{"formula": "amorphous Sb30Ga23Te47", "xc": "r2SCAN+rVV10", "remark": "a learned potential made the glass; this method failed its lab check; its conductivities tend to be low", "Allen-Feldman thermal conductivity at 100 K [W m-1 K-1]": 0.140, "Allen-Feldman thermal conductivity at 150 K [W m-1 K-1]": 0.145, "Allen-Feldman thermal conductivity at 200 K [W m-1 K-1]": 0.148, "Allen-Feldman thermal conductivity at 250 K [W m-1 K-1]": 0.149, "Allen-Feldman thermal conductivity at 400 K [W m-1 K-1]": 0.150, "Allen-Feldman thermal conductivity at 500 K [W m-1 K-1]": 0.150}
{"formula": "a-Si0.89Zr0.11O2", "xc": "r2SCAN+rVV10", "remark": "a learned potential made the glass; the cells have voids; this method failed its lab check; its conductivities tend to be low", "Allen-Feldman thermal conductivity at 100 K [W m-1 K-1]": 0.420, "Allen-Feldman thermal conductivity at 150 K [W m-1 K-1]": 0.574, "Allen-Feldman thermal conductivity at 200 K [W m-1 K-1]": 0.680, "Allen-Feldman thermal conductivity at 250 K [W m-1 K-1]": 0.757, "Allen-Feldman thermal conductivity at 400 K [W m-1 K-1]": 0.897, "Allen-Feldman thermal conductivity at 500 K [W m-1 K-1]": 0.949}